First-principles data

Calculations on the reaction Si2H6(g) + H* → Si2H5* + H2(g) (exchange with a surface group; the molecule's Si atom gives one of its own H atoms to the leaving group, and takes the surface's) at a surface Ge atom next to Ge on hydrogen-passivated silicon (001) surface with 2×1 periodicity (2.36 nm² simulation cell) with transition-state theory on rev-vdW-DF2//r2SCAN+rVV10 (remark: not checked against measurements) yield a log10[k(800 °C)/s⁻¹], starting from the adsorbed state of 4.4.
With B3LYP-D4/C-PCM, we obtain for the fourth intermediate in the aqueous cleavage of the Si-Ge bond of SiF3-GeH3 (a cluster model of SiGe) by OH⁻ (3 further explicit waters, etchant at 1 mol/L, associative path; at this point: with the bond broken and a new group on the center) a length of the Si–Ge bond to the leaving group of 4.399 angstrom.
Calculations on an O atom (bonded to 2 Ga; 2.79 Å from the defect) at an O vacancy (charge 0; the missing O was bonded to 1 Ga and 3 Zn; nearest metals Zn at 1.5 Å, Ga at 1.7 Å, Zn at 1.8 Å, Zn at 2.5 Å and Ga at 3.3 Å) in a-Ga-Zn-O (cation ratio Ga:Zn = 1:1) with r2SCAN (remark: not checked against measurements; a learned potential made the glass; with the core hole its sign may differ) yield an initial-state contribution to the O 1s binding energy shift from the average over O atoms in the defect-free film of -0.83 eV and an initial-state ΔBE(O 1s) vs. the same atom without the defect of -0.28 eV.
Calculations on orthorhombic Ni5Ga3 intermetallic (Cmmm, no. 65) (a < b setting) with r2SCAN + Boltzmann transport (remark: this method missed its lab check) yield an EMFP at 295 K, ∥ a (ρλ product / phonon-limited resistivity) of 9.72 nm, an electron mean free path λ along b at 295 K, from the ρλ product and the phonon-limited resistivity of 9.98 nm, an electron mean free path λ along c at 295 K, from the ρλ product and the phonon-limited resistivity of 9.69 nm, a current-weighted electron mean free path along the a axis at 295 K of 11.0 nm, a current-weighted electron mean free path along the b axis at 295 K of 11.2 nm and a current-weighted electron MFP along c at 295 K of 10.6 nm.
Calculations on the gas-phase dissociative ionization e⁻ + PdCp(allyl) → PdCp + allyl⁺ + 2 e⁻ with r2SCAN-D4//ωB97X-D3(BJ) (remark: not checked against measurements; a structure keeps a stray imaginary mode) yield a 0 K thermochemical limit for the reaction of 11.41 eV.
With scalar-relativistic LDA, we obtain for the Na–I pair (neutral atoms, isolated) (collision: head-on, energy: CM frame, electronic state: lowest found) (remark: not checked against measurements) a distance of closest approach r0 at E = 1 eV of 1.868 angstrom, a distance of closest approach r0 at E = 3 eV of 1.772 angstrom, a distance of closest approach r0 at E = 10 eV of 1.562 angstrom, a distance of closest approach r0 at E = 30 eV of 1.285 angstrom, a distance of closest approach r0 at E = 100 eV of 0.995 angstrom and a distance of closest approach r0 at E = 300 eV of 0.763 angstrom.
Calculations on polar orthorhombic (Pca21) Hf0.5Zr0.5O2 with Ti on 6.25% of the cation sites ((111) film at +2% biaxial strain, one quasi-random Hf15Zr15Ti2O64 cell) with r2SCAN+rVV10 yield a unit-cell volume per cation site of 34.03 Å³, a d_polar, anion average, referenced to fluorite sites of 0.246 angstrom and a mean biaxial stress (tension positive) of 5.6 GPa.
Calculations on the reaction HfCpCl3 → C5H4Cl3Hf* + H* (by C-H scission; HfCpCl3 = trichloro(cyclopentadienyl)hafnium) at a full inhibitor layer of (dimethylamino)trimethylsilane (bound by SiMe3(NMe2) → SiC5H14N* + ½ H2; 1.9 per nm²) on bare (0001) face of ruthenium (at a gas pressure of 10 Pa, in a 1.57 nm² simulation cell) with transition-state theory on r2SCAN+rVV10 (remark: not checked against measurements; from a constrained structure, not a true saddle; the inhibitors move aside, over an unknown barrier; the top may be a constrained point on the way into the layer; with estimated vibrations) yield a log10 of the frequency factor for reaction of the adsorbed molecule in s⁻¹ at 250 °C of 12.1 and a log10 of the rate constant from the adsorbed state in s⁻¹ at 250 °C of 4.0.
With r2SCAN+rVV10, we obtain for the ligand transfer F* + Al(CH3)3 → CH3* + AlF(CH3)2, which hands CH3 to the added Hf atom (originally bonded to 6 F) on HfF4(100) plus one HfF4 unit (in-plane supercell area: 1.52 nm2) (remark: this method missed its lab check on barriers; a lower path may exist) a forward activation barrier starting from the adsorbed reactant of 0.61 eV, an energy of the transition state relative to the isolated reactants of -0.87 eV, a backward barrier from the adsorbed product state of 0.89 eV and a largest cumulative energy rise from any state to a later one on the reaction and desorption pathway of 1.97 eV.
Calculations on a surface F atom (bonded to 2 Sn; 0.8 Å below the surface's top heavy atom; one of 6 alike) of rutile SnO2 (110) surface after fluorination (4.7 × 10¹⁴ terminal and 4.7 × 10¹⁴ bridging F atoms/cm²) with r2SCAN ΔSCF on r2SCAN+rVV10 geometries (remark: its lab check passed, but had no case like this) yield a F 1s binding energy (referenced to the vacuum level, calibrated to one measured line) of 693.46 eV.
Calculations on the aqueous cleavage of the In-O bond of In(OH)2(H2O)-OGa(OH)2(H2O) (a cluster model of an oxide of In, Ga, Zn or Sn, such as IGZO or ITO) by H3PO4 (3 further explicit waters, etchant at 1 mol/L, a path on which the metal first binds the new group) with ωB97M-V/SMD//B3LYP-D4 (remark: this method missed its lab check; includes the metal's uptake of water; the metal may hold too few waters; forms with a further bridge, which can be much lower, were left out) yield an electronic energy of the product complex relative to the isolated reactants of -139.7 kJ mol⁻¹.
Calculations on an O atom (bonded to 1 In and 2 Ga; 3.87 Å from the defect) at interstitial H (charge +1; as a hydroxyl; nearest metals Ga at 2.5 Å, Ga at 2.5 Å, Ga at 2.7 Å, Ga at 2.7 Å and Ga at 2.8 Å) in a-In–Ga–Zn–O with cation ratio In:Ga:Zn = 1:4:1 with r2SCAN (remark: such values missed their lab check; a learned potential made the glass) yield an electric quadrupole coupling constant C_Q of the O-17 nucleus of 5.22 MHz and a quadrupolar asymmetry parameter ηQ of 0.26.
Calculations on the reaction MoCl5 → MoCl4* + Cl* at a full inhibitor layer of butanethiol (bound by BuSH + OH* → C4H9S* + H2O; 3.1 per nm²) on OH-terminated amorphous Ta2O5 (4.7 OH nm⁻²) (1.27 nm² periodic slab model) with HSE06-D3(BJ)//r2SCAN+rVV10 (remark: not checked against measurements; an unconfirmed saddle; one patch of a glass that a learned potential made; the slab has a lower form) yield an ETS − EIS, with the adsorbed state as initial state (IS) of 0.54 eV.
With PBEsol ΔSCF on r2SCAN+rVV10 geometries, we obtain for an O atom (bonded to C, and to Si of the surface) of intact adsorbed CO2 on bare Si(100), with buckled dimers (p(2×2)) (coverage 0.85 per nm²) (remark: not checked against measurements) an O 1s XPS chemical shift referenced to the O atom bonded to C in the free CO2 molecule of -4.84 eV.
With rev-vdW-DF2 with HSE06 band edges, we obtain for In-site Ru (Ru_{In}) in bixbyite In2O3 (Ia-3, no. 206) (Wyckoff site 8a, coordination number 6 with O ligands, mean distance 2.18 Å, each chemical potential equal to the energy per atom of the pure element) (remark: not checked against measurements) a formation energy with the Fermi level at midgap of 0.82 eV and a preferred defect charge q with the electron chemical potential at mid-gap of 2 e.
With HSE06-D3//r2SCAN+rVV10, we obtain for CoCp2 adsorbed on β-Si3N4(0001) with 6.0 F and 6.0 NH per nm² (not dissociated, surface concentration 0.67E14 cm-2) (remark: not checked against measurements) an Ead (negative values indicate attraction to the surface) of -0.55 eV.
Calculations on a gain peak (mostly the antisymmetric N-H stretch of NH2 bonded to Si; the higher in wavenumber of 2 such) in the infrared difference spectrum (after less before, reacting groups only, field normal to the surface, 20 cm-1 line width) of the step N-H* + HfCl4 → N-HfCl3* + HCl on α-cristobalite SiO2(101) surface with 4.9 NH2/nm² (slab model with a cell area of 1.6 nm²) with r2SCAN+rVV10 (remark: not checked against measurements; one of several forms of this termination; the product may have lower forms) yield a height-matched single-line IR intensity gained per simulation cell of 2.3 km/mol.
With rev-vdW-DF2 on r2SCAN+rVV10 geometries, we obtain for the reaction Si-O + HF → Si-F + H-O of one molecule with one Si-O bond in fluorine-doped silicate glass (SiOF) with 7 at% F (Si36F8O68 supercell) (one site chosen for a low TS energy: bond length 1.62 Å, Si under attack bound to 1 F and 3 O, departing O bound to 2 Si, ∠Si–O–Si = 122°) (remark: the same calculation in r2SCAN+rVV10 missed its lab check on reaction energies; the glass is a bond-switching model; the attacked bond doesn't fully break) a ΔE_rxn (vs. free molecule + empty glass, negative = favourable) of -0.14 eV.
Calculations on charge-compensated Y/Ce co-doped polar orthorhombic ZrO2 (Pca2_1) with Y on 6.25% and Ce on 3.12% of cation sites and vacancies on 1.56% of O sites (cell relaxed to zero stress, single Zr29Y2CeO63 SQS, all units switched together via the tetragonal structure) with r2SCAN+rVV10 (remark: not checked against measurements) yield a barrier height for polarization switching of 31.9 meV per formula unit, an E_reversed − E_initial (dopants fixed in place) of 23.2 meV per formula unit and a half of the polarisation reversal 2P_s along the c-axis of 45.4 μC/cm².
With r2SCAN ΔSCF on r2SCAN+rVV10 geometries, we obtain for a surface Hf atom (bonded to 7 O; 1.5 Å below the adsorbate-free surface's top heavy atom) beside intact adsorbed SF6 on hydroxylated monoclinic HfO2(-111), with 2.3 terminal OH and 2.3 bridging OH per nm² (coverage 0.76 per nm²) (remark: its lab check passed, but had no case like this; less sure for a transition metal in a compound) a XPS chemical shift of Hf 4f7/2 from the substrate component of 0.32 eV, an initial-state part of BE(Hf 4f7/2) − BE(substrate Hf 4f7/2) of 0.18 eV and a ΔBE_final(Hf 4f7/2) vs. substrate peak of 0.14 eV.
With rev-vdW-DF2, we obtain for the reaction CHCC* → CH* + C2* on Al-terminated θ-CuAl2(001) a dTS(C–C) of the breaking bond of 2.05 angstrom, a modulus of the imaginary harmonic frequency of the transition structure on a rigid slab of 294 cm-1, a net charge on the adsorbate at the saddle point (Bader partitioning) of -3.77 e and a ZPE difference between transition state and initial state of -0.09 eV.
Calculations on the Ge–Nb pair (neutral atoms, isolated) (state: lowest found, energy reference: free atoms) with scalar-relativistic r2SCAN (remark: not checked against measurements) yield an interaction energy ΔE_int at 2.2 Å of -2.281 eV.
Calculations on an O atom (bonded to 2 In and 2 Zn; 2.84 Å from the defect) at interstitial H (charge -1; as H on metal; nearest metals Zn at 1.8 Å, In at 1.9 Å, Zn at 2.0 Å, Zn at 3.0 Å and In at 3.1 Å) in a-In-Zn-O (cation ratio In:Zn = 1:1) with r2SCAN (remark: such values missed their lab check; a learned potential made the glass; it may ionize in a larger cell; usually not the lowest form at this charge) yield an electric quadrupole coupling constant C_Q of the O-17 nucleus of 2.43 MHz and a quadrupolar asymmetry parameter ηQ of 0.44.
With r2SCAN-D4//ωB97X-D3(BJ), we obtain for the gas-phase dissociative ionization e⁻ + MoCl(NCMe)2 → MoCl(NCMe)⁺ + MeCN + 2 e⁻ (NCMe: acetonitrile) (remark: not checked against measurements) a 0 K thermochemical limit for the reaction of 7.22 eV.